Computed values

amorphous In-Ga-Zn oxide (In:Ga:Zn = 2:1:1), Zn atom (bonded to 4 O; to 5 O without the defect; 2.21 Å from the defect) at an O vacancy holding two H (charge 0; as two H on metals; the missing O was bonded to 1 In, 1 Ga and 2 Zn; nearest metals In at 1.9 Å, Ga at 2.0 Å, Zn at 2.1 Å, Zn at 2.2 Å and Zn at 3.6 Å) by HSE06 on r²SCAN geometries (remark: such values missed their lab check; a learned potential made the glass) → QCC C_Q for Zn-67 -23.0 MHz
amorphous In-Ga-Zn-O (In:Ga:Zn = 1:1:2), Zn atom (neighbours O at 1.89, 1.94, 2.03 and 2.22 Å; nearest metal Ga at 3.22 Å; 2.47 Å from the defect) at interstitial H (charge +1; as a hydroxyl; nearest metals In at 2.5 Å, Zn at 2.5 Å, Zn at 2.5 Å, Ga at 2.9 Å and In at 3.2 Å) by r2SCAN (remark: such values missed their lab check; a learned potential made the glass) → QCC C_Q for Zn-67 29.3 MHz, ηQ 0.36
a-InGaZnO4, Zn atom (bonded to 5 O; to 4 O without the defect; 3.19 Å from the defect) at an O vacancy holding one H (charge +1; as H on metal; the missing O was bonded to 1 In, 2 Ga and 1 Zn; nearest metals Zn at 2.0 Å, Ga at 2.2 Å, In at 2.3 Å, Zn at 3.3 Å and Ga at 3.4 Å) by LAK on r²SCAN geometries (remark: such values missed their lab check; a learned potential made the glass; includes a lasting rearrangement of the glass) → QCC C_Q for Zn-67 19.3 MHz
amorphous GaZnO_x (Ga/Zn = 1/5), Zn atom (bonded to 3 O and 1 H; to 4 O without the defect; 1.74 Å from the defect) at an O vacancy holding one H (charge +1; as H on metal; the missing O was bonded to 2 Ga and 1 Zn; nearest metals Ga at 1.7 Å, Zn at 1.8 Å, Ga at 3.0 Å, Zn at 3.5 Å and Zn at 3.5 Å) by HSE06 on r²SCAN geometries (remark: such values missed their lab check; a learned potential made the glass; includes a lasting rearrangement of the glass) → QCC C_Q for Zn-67 23.4 MHz
amorphous In-Ga-Zn oxide (In:Ga:Zn = 1:3:2), Zn atom (bonded to 4 O; 2.70 Å from the defect) at an O vacancy (charge 0; the missing O was bonded to 2 In and 1 Ga; nearest metals Ga at 1.6 Å, In at 1.7 Å, In at 2.2 Å, Zn at 2.7 Å and Ga at 2.7 Å) by LAK on r²SCAN geometries (remark: such values missed their lab check; a learned potential made the glass; the sign means little, as η is near 1) → QCC C_Q for Zn-67 21.8 MHz
amorphous In-Ga-Zn oxide (In:Ga:Zn = 1:3:6), Zn atom (bonded to 4 O at 1.88 to 1.99 Å), defect-free, quenched sample 1 by HSE06 on r²SCAN geometries (remark: such values missed their lab check; a learned potential made the glass) → QCC C_Q for Zn-67 -17.8 MHz
amorphous In-Ga-Zn oxide (In:Ga:Zn = 1:1:4), Zn atom (bonded to 3 O; 3.84 Å from the defect) at an O vacancy (charge +2; the missing O was bonded to 1 In, 1 Ga and 1 Zn; nearest metals In at 2.3 Å, Zn at 2.5 Å, Ga at 2.7 Å, In at 3.4 Å and In at 3.5 Å) by LAK on r²SCAN geometries (remark: such values missed their lab check; a learned potential made the glass) → QCC C_Q for Zn-67 53.8 MHz
amorphous In-Ga-Zn oxide (In:Ga:Zn = 2:3:1), Zn atom (bonded to 4 O; 3.73 Å from the defect) at interstitial H (charge -1; as a hydroxyl; nearest metals Ga at 2.3 Å, Ga at 2.4 Å, Ga at 2.5 Å, In at 2.5 Å and In at 2.8 Å) by HSE06 on r²SCAN geometries (remark: such values missed their lab check; a learned potential made the glass; it may ionize in a larger cell; metals trap two of the electrons, and in HSE06 such forms are almost never as stable as charge +1) → QCC C_Q for Zn-67 -24.7 MHz
amorphous InZnO_x (In/Zn = 1/3), Zn atom (bonded to 4 O; 3.68 Å from the defect) at interstitial H (charge -1; as H on metal; nearest metals Zn at 1.8 Å, Zn at 1.9 Å, In at 2.1 Å, Zn at 2.9 Å and Zn at 3.0 Å) by HSE06 on r²SCAN geometries (remark: such values missed their lab check; a learned potential made the glass; usually not the lowest form at this charge) → QCC C_Q for Zn-67 31.3 MHz
amorphous In-Zn oxide (In:Zn = 1:1), Zn atom (bonded to 5 O; 2.48 Å from the defect) at interstitial H (charge +1; as a hydroxyl; nearest metals Zn at 2.3 Å, Zn at 2.5 Å, In at 2.7 Å, Zn at 2.7 Å and In at 2.9 Å) by LAK on r²SCAN geometries (remark: such values missed their lab check; a learned potential made the glass; includes a lasting rearrangement of the glass) → QCC C_Q for Zn-67 17.4 MHz
amorphous GaZnO_x (Ga/Zn = 1/2), Zn atom (bonded to 4 O at 1.89 to 2.45 Å), defect-free, quenched sample 1 by r2SCAN (remark: such values missed their lab check; a learned potential made the glass) → QCC C_Q for Zn-67 36.8 MHz, ηQ 0.74
amorphous In-Ga-Zn-O (In:Ga:Zn = 4:2:3), Zn atom (bonded to 4 O at 1.94 to 2.12 Å), defect-free, quenched sample 2 by r2SCAN (remark: such values missed their lab check; a learned potential made the glass) → QCC C_Q for Zn-67 30.0 MHz, ηQ 0.21
amorphous In-Ga-Zn-O (In:Ga:Zn = 2:1:2), Zn atom (bonded to 4 O; to 5 O without the defect; 3.93 Å from the defect) at an O vacancy (charge 0; the missing O was bonded to 1 In and 2 Ga; nearest metals Ga at 1.6 Å, Ga at 1.6 Å, In at 2.7 Å, Ga at 3.2 Å and Zn at 3.3 Å) by LAK on r²SCAN geometries (remark: such values missed their lab check; a learned potential made the glass) → QCC C_Q for Zn-67 -15.9 MHz
amorphous In-Ga-Zn oxide (In:Ga:Zn = 4:1:1), Zn atom (bonded to 4 O; 3.00 Å from the defect) at an O vacancy holding one H (charge +1; as H on metal; the missing O was bonded to 3 In and 1 Ga; nearest metals In at 2.1 Å, Ga at 2.2 Å, In at 2.3 Å, In at 2.7 Å and Zn at 3.0 Å) by LAK on r²SCAN geometries (remark: such values missed their lab check; a learned potential made the glass) → QCC C_Q for Zn-67 25.9 MHz
amorphous In-Zn oxide (In:Zn = 1:5), Zn atom (bonded to 5 O; to 4 O without the defect; 1.73 Å from the defect) at an O vacancy (charge +2; the missing O was bonded to 4 Zn; nearest metals Zn at 1.7 Å, Zn at 2.1 Å, Zn at 2.9 Å, Zn at 2.9 Å and Zn at 3.0 Å) by r2SCAN (remark: such values missed their lab check; a learned potential made the glass) → QCC C_Q for Zn-67 9.0 MHz, ηQ 0.40
amorphous In-Ga-Zn-O (In:Ga:Zn = 5:1:6), Zn atom (bonded to 5 O; to 4 O without the defect; 2.61 Å from the defect) at interstitial H (charge -1; as a hydroxyl; nearest metals In at 2.5 Å, In at 2.6 Å, Zn at 2.6 Å, Zn at 2.7 Å and In at 2.9 Å) by r2SCAN (remark: such values missed their lab check; a learned potential made the glass; it may ionize in a larger cell; metals trap two of the electrons, and in HSE06 such forms are almost never as stable as charge +1; includes a lasting rearrangement of the glass) → QCC C_Q for Zn-67 18.7 MHz, ηQ 0.34